DFT results

The (001) facet of tetragonal BaMnPr₂S₅ (space group I4/mcm) (top layer half a layer of BaMn, then 2 S) was studied in r²SCAN (remark: 4f levels left out), where its computed gap at face equals 1.41 eV.
The (100) surface of bismuthinite (Bi2S3) (space group Pnma) (ending in S over Bi) was studied in r2SCAN+rVV10, where its computed gap at face equals 1.60 eV.
The (10-11) surface of Y6IrO12 (space group R-3) (ending in O over O and Y) was studied in r²SCAN, where its computed gap at face equals 0.66 eV.
Within r2SCAN+rVV10, the (010) facet of monoclinic C₁₀H₁₂MnN₂O₆ (space group C2/c) (top layer 2 H (out of O₂H₂), then 2 O (out of O₂H₂) and 2 H) is found to have a computed gap at face of 2.95 eV.
Within r²SCAN, the (102) facet of tetragonal CuLaOS (space group P4/nmm) (top layer CuO, then LaS) is found to have a computed gap at face of 1.66 eV.
Within r2SCAN+rVV10, the (010) facet of monoclinic SeTe₂Zn₃ (space group Cc) (top layer Zn₂TeSe, then Zn) is found to have a computed gap at face of 1.72 eV.
The (100) facet of orthorhombic CaO₄Se (space group Cmce) (top layer O, then CaSeO₂) was studied in r²SCAN, where its computed gap at face equals 4.36 eV.
Within r²SCAN, the (110) surface of Co4SnS8 (space group F-43m) (ending in half a plane of S over Co, half a plane of S and Co2SnS4) is found to have a computed gap at face of 0.34 eV.